Calculated properties

reaction MoH2Cp2* → MoH2(Cp)* + (Cp)* on Mo(321) precovered with 1.8 (Cp) per nm², surface cell area 1.67 nm² / RPBE//rev-vdW-DF2 (remark: the barrier may be far too high, as the path may not begin at the reactant's lowest pose) / difference in gas-referenced transition-state energy between the covered and clean surfaces (covered − clean) 2.33 eV
the reaction SiH(CH3)3* → SiH(CH3)2* + CH3* on Ru(0001) precovered with 11.8 F per nm², 1.02 nm² cell / RPBE//rev-vdW-DF2 (remark: only an estimate, as no saddle converged; the clean surface's value is doubtful) / difference in gas-referenced transition-state energy between the covered and clean surfaces (covered − clean) 1.14 eV
CH3CH(CH3)OH* → CH3C(CH3)OH* + H* on Ir(111) with 2.5 Me-amd per nm², 1.61 nm² cell, Me-amd: N,N'-dimethylacetamidinate / RPBE//rev-vdW-DF2 (remark: it binds differently on the clean surface; the clean surface's cell may differ in width) / difference in gas-referenced transition-state energy between the covered and clean surfaces (covered − clean) 0.96 eV